Simulation summary

crystal	symmetry	functional	result	experimental value
Ti2OsPtSb2	I-42d	r²SCAN	computed minimum direct band gap 1.07 eV; computed band gap including spin-orbit coupling 0.94 eV	-
tetragonal potassium aluminum hydride	I4_1/a	HSE06	computed minimum direct band gap 6.14 eV; computed band gap including spin-orbit coupling 5.84 eV	-
RbTl2MnCl5	I4/mcm	HSE06	computed minimum direct band gap 4.02 eV; computed band gap including spin-orbit coupling 3.78 eV	-
AsSe	P212121	HSE06	computed minimum direct band gap 1.61 eV; computed band gap including spin-orbit coupling 1.31 eV	AsSe (amorphous): optical gap 1.55 eV (298 K, photon energy where absorption coefficient is about 8 cm-1, optical transmission)
La3CoWO6S3	P63/m	HSE06	computed minimum direct band gap 2.03 eV; computed band gap including spin-orbit coupling 1.97 eV; computed SOC-corrected minimum direct gap 1.99 eV	-
triclinic zinc diphosphate	P-1	HSE06	computed minimum direct band gap 6.53 eV; computed band gap including spin-orbit coupling 6.03 eV	-
Ag2ZrF6	P42/mnm	HSE06	computed minimum direct band gap 4.39 eV; computed band gap including spin-orbit coupling 4.32 eV	-
orthorhombic CsPbPSe4	Pnma	HSE06	computed minimum direct band gap 2.42 eV; computed band gap including spin-orbit coupling 2.19 eV; computed SOC-corrected minimum direct gap 2.24 eV	band gap 2.08 eV (orthorhombic)
rhombohedral TlAg2CeBr6	R3	r²SCAN+U	computed minimum direct band gap 2.11 eV; computed band gap including spin-orbit coupling 2.04 eV	-
monoclinic CsPbCuF6	C2/m	r²SCAN+U	computed minimum direct band gap 2.58 eV; computed band gap including spin-orbit coupling 2.50 eV	-
triclinic Na4NpO4(OH)3·2H2O	P-1	HSE06	computed minimum direct band gap 3.59 eV; computed band gap including spin-orbit coupling 3.29 eV; computed SOC-corrected minimum direct gap 3.30 eV	-
KB21H18	C2	HSE06	computed minimum direct band gap 5.44 eV; computed band gap including spin-orbit coupling 5.42 eV	-